With r²SCAN, we obtain for ordered Cu₃Ge₀.₇₅Si₀.₂₅ (P4/mmm, #123) a width of the hyperbolic region of 0.00 eV and a ⟨ε2^inter⟩ (800–2500 nm) of 26.

With r²SCAN, we obtain for Y₄ZnIn₃ (P4/mmm, #123) a width of the hyperbolic region of 0.00 eV and a ⟨ε2^inter⟩ (800–2500 nm) of 29.

With r²SCAN, we obtain for ordered SrAg₂Sn₀.₅Ge₁.₅ (P4̄m2, #115) a width of the hyperbolic region of 0.00 eV and a ⟨ε2^inter⟩ (800–2500 nm) of 30.

With r²SCAN, we obtain for NbW3Mo8 (Cmmm) a width of the hyperbolic region of 0.00 eV and a ⟨ε2^inter⟩ (800–2500 nm) of 24.

Calculations on BaLaIn₆ (Pmm2, #25) with r²SCAN yield a width of the hyperbolic region of 0.00 eV and a ⟨ε2^inter⟩ (800–2500 nm) of 46.

Calculations on Cu₅Al₂Si (I4/mmm, #139) with r²SCAN yield a width of the hyperbolic region of 0.00 eV and a ⟨ε2^inter⟩ (800–2500 nm) of 35.

With r²SCAN, we obtain for WPd₈ (I4/mmm, #139) a width of the hyperbolic region of 0.00 eV and a ⟨ε2^inter⟩ (800–2500 nm) of 57.

With r2SCAN+rVV10, we obtain for Ca₃Pd₄Bi₈ (Pbam, #55) a width of the hyperbolic region of 0.00 eV and a ⟨ε2^inter⟩ (800–2500 nm) of 44.

With r²SCAN, we obtain for Zr5Sn (P-62m) a width of the hyperbolic region of 0.00 eV and a ⟨ε2^inter⟩ (800–2500 nm) of 43.

With r²SCAN, we obtain for Sr₂PdAg₃Ga₄ (P4̄m2, #115) a width of the hyperbolic region of 0.00 eV and a ⟨ε2^inter⟩ (800–2500 nm) of 41.

With r²SCAN, we obtain for Pu₅Pt₃ (P6₃/mcm, #193) a width of the hyperbolic region of 0.00 eV and a ⟨ε2^inter⟩ (800–2500 nm) of 51.

Calculations on Sr₂Au₄Zn₃In (P4̄m2, #115) with r²SCAN yield a width of the hyperbolic region of 0.00 eV and a ⟨ε2^inter⟩ (800–2500 nm) of 45.